Simulation summary

| formula | symmetry | theory | reflectance (450 nm) [%] | reflectance (550 nm) [%] | reflectance (633 nm) [%] | reflectance (650 nm) [%] |
|---|---|---|---|---|---|---|
| BiNiTe | P3m1, No. 156 | r²SCAN+rVV10 | 59 | 64 | 59 | 59 |
| Pt2GaGe | P21/m, No. 11 | DFT (r2SCAN) | 54 | 52 | 51 | 51 |
| CaNi2As2 | P-3m1 | DFT (r2SCAN) | 35 | 57 | 57 | 57 |
| LaNb2Ir2 | I4/mmm, No. 139 | DFT (r2SCAN) | 49 | 52 | 52 | 52 |
| Sr8Pt2Au3 | Cmmm, No. 65 | DFT (r2SCAN) | 40 | 57 | 65 | 66 |
| Nb7Fe3B8 | P6/mmm, No. 191 | DFT (r2SCAN) | 50 | 51 | 53 | 53 |
| Mg2Rh4SnGe | P4/mmm, No. 123 | DFT (r2SCAN) | 43 | 49 | 47 | 47 |
| Mg2Pt2ZnSi | Ibam, No. 72 | DFT (r2SCAN) | 63 | 66 | 68 | 67 |